DFT-PBEsol gives triclinic Cd3Hg5Zn2Te10 in P1 a Cd4ZnTe5–Hg4ZnTe5 mixing energy (Cm endmembers as reference) of 3.212 meV atom⁻¹.